Calculated properties

With mBEEF, we obtain for the (110) surface plane of tetragonal Mg2SeTe (#123) (thickness t = 14.3 Å) a surface energy of 0.17 J/m2.
Calculations on the (110) surface of CoPt4 (I4/m) (12.9 Å film) with r²SCAN (remark: doubtful: it includes the strain energy of another functional's geometry) yield a surface energy of 2.23 J/m2.
Calculations on the (101) surface of Ag3Cu2 (P4/nmm) (5.6 Å film) with GGA-PBEsol yield a surface energy of 1.30 J/m2.
Calculations on the (010) surface plane of monoclinic Ti2TaMo6 (#12) (thickness t = 13.2 Å) with HSE (remark: doubtful: it includes the strain energy of another functional's geometry) yield a surface energy of 3.08 J/m2.
Calculations on the (100) surface plane of monoclinic B5P2AsSb2 (#5) (thickness t = 11.5 Å) with HSE (remark: doubtful: it includes the strain energy of another functional's geometry) yield a surface energy of 1.99 J/m2.
With PET-OMAD-S (machine-learned potential), we obtain for the (001) surface plane of monoclinic Zr8CN2 (#12) (thickness t = 4.9 Å) a surface energy of 1.32 J/m2.
Calculations on the (110) surface plane of tetragonal VW2GeSi5 (#107) (thickness t = 4.5 Å) with r2SCAN+SOC (remark: doubtful: it includes the strain energy of another functional's geometry) yield a surface energy of 2.13 J/m2.
With GGA-PBEsol, we obtain for the (110) surface plane of cubic MgAu2Sn (#225) (thickness t = 7.1 Å) a surface energy of 0.63 J/m2.
With GGA-PBEsol, we obtain for the (110) surface plane of orthorhombic CsO (#64) (thickness t = 13.3 Å) a surface energy of 0.22 J/m2.
With GGA-PBEsol, we obtain for the (100) surface plane of tetragonal Sr2AlBiO6 (#87) (thickness t = 8.3 Å) a surface energy of 1.17 J/m2.
Calculations on the (010) surface plane of monoclinic Ag2Cu2TeO6 (#12) (thickness t = 13.2 Å) with r²SCAN (remark: not the ground state) yield a surface energy of 0.99 J/m2.
With r²SCAN, we obtain for the (100) surface plane of tetragonal La2Rh2In (#127) (thickness t = 3.8 Å) a surface energy of 1.00 J/m2.
Calculations on the (100) surface of NiAl2 (I4/mmm) (8.0 Å film) with EAM (force field) yield a surface energy of 1.36 J/m2.
With HSEsol+SOC, we obtain for the (100) surface plane of orthorhombic Ga2BAs2Sb (#44) (thickness t = 5.8 Å) (remark: doubtful: it includes the strain energy of another functional's geometry) a surface energy of 0.87 J/m2.
With r2SCAN+rVV10, we obtain for the (010) surface plane of monoclinic Mg3Se2Te (#9) (thickness t = 13.0 Å) (remark: doubtful: it includes the strain energy of another functional's geometry) a surface energy of 0.53 J/m2.
Calculations on the (100) surface plane of tetragonal MgPd8 (#139) (thickness t = 4.1 Å) with r2SCAN+SOC (remark: doubtful: it includes the strain energy of another functional's geometry) yield a surface energy of 1.83 J/m2.